DFT results

Ta$_2$Nb$_9$ in C2/m was studied in r2SCAN meta-GGA, where its ΔE$_f$ equals 0.00 eV per atom.
Within r2SCAN meta-GGA, Ba$_3$Cu$_4$Al$_4$ in I$\bar{4}$3m is found to have a volume-normalised absorption cross-section of a small spherical particle in water over 400–700 nm of 21 μm²/μm³ and a volume-normalised absorption cross-section of a small spherical particle in water over 700–1350 nm of 5.7 μm²/μm³.
NaTl(BH$_4$)$_2$ in R$\bar{3}$m was studied in r²SCAN shifted to the HSE06 gap with spin–orbit coupling, where its threshold energy for direct absorption of 1 per micrometer equals 5.23 eV, its calculated energy difference ΔE (absorption onset minus band gap) equals 0.51 eV, its threshold energy for direct absorption of 10 per micrometer equals 5.41 eV, its direct-transition absorption coefficient α(589 nm) equals 0.00 per μm and its ideal solar cell efficiency for a 0.5 μm thick absorber with direct absorption only equals 0.0 %.
Y$_3$MgCo$_8$ in R3m was studied in r2SCAN meta-GGA, where its ΔE$_f$ equals -0.08 eV per atom.